Calculated properties

When Gd3Co8 (Im-3m) is calculated with a learned potential, quasi-harmonic to first order, on a structure that the potential relaxed and DFT didn't, the mean linear thermal expansion at 300 K by a learned potential is 10.9 10⁻⁶/K, the mean linear thermal expansion from 300 to 1000 K by a learned potential is 11.3 10⁻⁶/K, the mean Grüneisen parameter at 300 K by a learned potential is 1.41, the thermal pressure coefficient at 300 K by a learned potential is 3.61 MPa/K, the thermal expansion along a at 300 K by a learned potential is 10.9 10⁻⁶/K and the thermal expansion along b at 300 K by a learned potential is 10.9 10⁻⁶/K.